First-principles data

(2×1)-reconstructed Si(100) surface with each dimer atom capped by a single H, band of the bend of SiH bonded to three Si (4 modes per cell) at the reacting site before the step Si-H* + SiMe3Cl → Si-SiMe3* + HCl, 1.2 nm² surface cell by r2SCAN+rVV10 → minimum harmonic wavenumber among the band's modes 613 cm-1, maximum harmonic wavenumber among the band's modes 621 cm-1
hydroxylated (101) face of α-cristobalite SiO₂ with 4.9 OH nm⁻² present as single silanols, band of the rock of CH3 bonded to Ga (3 modes per cell) at the reacting site after the step O-H* + GaMe3 → O-GaMe2* + CH4, 1.6 nm² surface cell by r2SCAN+rVV10 (remark: such values missed their lab check in r2SCAN+rVV10; the product may have lower forms) → minimum harmonic wavenumber among the band's modes 712 cm-1, maximum harmonic wavenumber among the band's modes 772 cm-1, harmonic frequency (E ⊥ surface) 767 cm-1, harmonic frequency for in-plane polarization 740 cm-1